Within r2SCAN+rVV10, the MoV3S8 (100) surface in No. 8 (outermost layer 2 S, subsurface 2 V) is found to have a work function of 6.0 eV.
Within r2SCAN meta-GGA, the (101) surface of PrRhGe3 in I4mm (ending in half a plane of Pr over Ge) is found to have a work function of 3.3 eV.